| Compound | Symmetry | Method | Result | experimental value |
|---|---|---|---|---|
| CdSnAs$_2$ (cadmium tin arsenide) | P$\bar{4}$m2, #115 | r2SCAN | formation energy from the elements -0.2 eV per atom | CdSnAs2 (I-42d): formation enthalpy -60.7 kJ/mol |
| Gd$_2$Mg$_3$Al | R$\bar{3}$m, #166 | r2SCAN | formation energy from the elements -0.2 eV per atom | - |
| HfNbGe | I4/mmm, #139 | r2SCAN | bulk modulus B 157 GPa | - |
| CaPd$_3$Ga$_2$ | P6/mmm, #191 | r2SCAN | average volume per atom 18 Å³ per atom | - |